r²SCAN molecular dynamics run on α-quartz SiO2(0001) with 9.7 geminal silanols per nm², after 9.7 exchanges per nm² of OH for F, one impact of a neutral 50 eV Ar atom, incident along the normal, aimed at a point 0.1 Å from the highest Si atom, on a line that passes 0.91 Å from F 1.3 Å above the top and 0.10 Å from Si at the top, slab at 0 K, depths below the host's highest atom, negative above it (remark: one trajectory, not a mean) finished: potential energy change ΔV at 25.9 fs along the trajectory = 15.48 eV, potential energy change ΔV at 38 fs along the trajectory = 19.17 eV, potential energy change ΔV at 66.5 fs along the trajectory = 31.10 eV, potential energy change ΔV at 137.9 fs along the trajectory = 26.81 eV, potential energy change ΔV at 200.6 fs along the trajectory = 24.16 eV, potential energy change ΔV at 264.7 fs along the trajectory = 20.98 eV
r²SCAN molecular dynamics run on fluorinated (001) surface of monoclinic HfO2 with 7.6 bridging F per nm², recoil ejection of O from the surface, one run with a 16.74 eV kick on the O atom 0.21 Å under the highest atom, 2-fold O-Hf bonded to the surface, 50° from the outward normal at a random open azimuth, 1.06 nm² surface cell at 0 K finished: potential energy change ΔV at 5.84 fs along the trajectory = 2.17 eV, potential energy change ΔV at 12.24 fs along the trajectory = 4.87 eV, potential energy change ΔV at 20.28 fs along the trajectory = 7.14 eV, potential energy change ΔV at 32.16 fs along the trajectory = 9.20 eV, potential energy change ΔV at 47.57 fs along the trajectory = 10.25 eV, potential energy change ΔV at 63.66 fs along the trajectory = 10.37 eV
r²SCAN molecular dynamics run on (100)-oriented silicon with 13.5 × 10¹⁴ fluorine atoms/cm² added to its bare p(2×2) asymmetric-dimer surface, one impact of a neutral 25 eV Kr atom, θ = 0° from the surface normal, impact parameter b = 0.72 Å (F, height 1.0 Å) and 1.81 Å (Si, depth 0.2 Å), T_slab = 0 K, depth = 0 at the topmost host atom, negative above (remark: the total energy wasn't well conserved; one trajectory, not a mean) finished: potential energy change ΔV at 583 fs along the trajectory = 6.94 eV, potential energy change ΔV at 667 fs along the trajectory = 6.79 eV
r²SCAN molecular dynamics run on β-Si3N4(0001) with 6.0 NH2 and 6.0 NH per nm², then modified (NH2 replaced by Br: 0.7 per nm²), recoil ejection of SiBr from the surface, COM kick to SiBr along the outward normal, E_recoil = 64.16 eV, 3 Si-N bonds to slab, group's Si at depth 2.30 Å from topmost atom, A_cell = 1.50 nm², T = 0 K, one run finished: potential energy change ΔV at 36.67 fs along the trajectory = 13.97 eV, potential energy change ΔV at 41.91 fs along the trajectory = 15.09 eV, potential energy change ΔV at 87.02 fs along the trajectory = 17.73 eV, potential energy change ΔV at 105.52 fs along the trajectory = 17.28 eV
r²SCAN molecular dynamics run on initially bare Ge(100), with buckled dimers (p(2×2)), then modified (added HF: 1.6 per nm²), recoil ejection of F from the surface, kick along the outward normal to the F atom, which has 1 F-Ge bond to the surface and is outermost, 1.28 nm² cell at 0 K, one trajectory after a recoil of 5.227 eV finished: potential energy change ΔV at 7.75 fs along the trajectory = 1.30 eV, potential energy change ΔV at 16.65 fs along the trajectory = 2.61 eV, potential energy change ΔV at 27.15 fs along the trajectory = 3.41 eV, potential energy change ΔV at 40.65 fs along the trajectory = 3.89 eV, potential energy change ΔV at 55.65 fs along the trajectory = 4.15 eV